Task: estimate the r2SCAN+rVV10 shifted to the HSE06 gap result for RbKTlCl3 [P21/m].
Answer: refractive index along the b axis at 589 nm 1.77, index of refraction at 24° to the a-axis for a wavelength of 589 nm 1.78 and RI at 589 nm (10° from the c axis) 1.80

Q: What does r2SCAN give for monoclinic Sr2YPuO6 [P2_1/c]?
A: The E_above_hull is 0.0 meV/atom, the cohesive energy per atom is 6.17 eV per atom, the mass density is 6.61 g/cm^3 and the formation energy with SOC is -3.409 eV per atom.

Task: estimate the r2SCAN+U result for monoclinic NiSnF4 [C2/c].
Answer: absolute local spin moment on Ni including SOC 1.74 μ_B

Task: estimate the r2SCAN result for orthorhombic Ca2ZnGa3 [Fmmm].
Answer: imaginary part of the interband dielectric function at 0.5 eV 59, imaginary part of the interband dielectric function at 0.75 eV 29, imaginary part of the interband dielectric function at 1 eV 12, imaginary part of the interband dielectric function at 1.25 eV 9.5, imaginary part of the interband dielectric function at 1.5 eV 18 and imaginary part of the interband dielectric function at 2 eV 28